PET-MAD-S 1.6 (machine-learned potential) run on AgAu₂Zn (space group P4mm) (remark: doubtful: it relaxed to a cell whose proportions differ from the given one's by over 8%) finished: energy of formation = -0.1 eV/atom
r²SCAN-L run on C₂HfNb₂ (space group R3̄m) (remark: doubtful: it includes the strain energy of another functional's geometry) finished: energy of formation = -0.8 eV/atom
vdW-DF3-opt2 run on RbAgTe (space group P-6m2) finished: energy of formation = -0.6 eV/atom
r²SCAN+rVV10 run on Rh2Ga2Ge (space group P-3m1) finished: energy of formation = -0.5 eV/atom
r²SCAN run on Gd₂InLa (space group P4/mmm) (remark: not the ground state) finished: energy of formation = -0.3 eV/atom
rSCAN run on HI₂K (space group I4/mcm) finished: energy of formation = -1.0 eV/atom
r²SCAN run on AlAs₃In₄Sb₂ (space group Imm2) finished: energy of formation = -0.3 eV/atom
PET-MAD-S 1.6 (machine-learned potential) run on AgCl₆IrRb₂ (space group I4/m) finished: energy of formation = -1.3 eV/atom
PBEsol run on SbTaTi₂ (space group P4/mmm) finished: energy of formation = -0.4 eV/atom
PBEsol run on AlBiFeLaO₆ (space group R3) (remark: not the ground state) finished: energy of formation = -2.3 eV/atom
LDA run on ScVO4 (space group C2/m) (remark: doubtful: it includes the strain energy of another functional's geometry) finished: energy of formation = -3.2 eV/atom
HSE06+D3(BJ) run on ScBiSb2Se2Te4 (space group Pm) finished: energy of formation = -0.6 eV/atom
SevenNet-l3i5 (machine-learned potential) run on TaTiW₃ (space group I4mm) finished: energy of formation = -0.1 eV/atom
LDA run on MgCdZn2Te4 (space group R3m) (remark: doubtful: it includes the strain energy of another functional's geometry) finished: energy of formation = -0.5 eV/atom
AM05 run on dimanganese boride (Mn₂B) (space group I4/mcm) finished: energy of formation = -0.5 eV/atom; vs measured: formation enthalpy -91.6 kJ/mol (tetragonal, 298 K)
HSE06 run on AgInLiZn (space group F4̄3m) finished: energy of formation = -0.2 eV/atom
MACE-MPA-0 (machine-learned potential) run on LaNi3Ag2 (space group Cmmm) finished: energy of formation = -0.2 eV/atom
PET-OMAD-S (machine-learned potential) run on Cd2Sn2As3Sb (space group C2) finished: energy of formation = -0.1 eV/atom
LDA run on tantalum diphosphide (TaP₂) (space group C2/m) (remark: doubtful: it includes the strain energy of another functional's geometry) finished: energy of formation = -0.8 eV/atom
r²SCAN run on GaMgYZn₂ (space group I4̄m2) finished: energy of formation = -0.4 eV/atom
HSE06 run on BaPbS2 (space group Pm) finished: energy of formation = -1.4 eV/atom
r²SCAN run on CsLiS (space group P-6m2) finished: energy of formation = -1.3 eV/atom
r²SCAN run on As₃BN₄ (space group P4̄3m) finished: energy of formation = 0.9 eV/atom
PBEsol run on Ca3ZnO4 (space group Pm-3m) finished: energy of formation = -2.6 eV/atom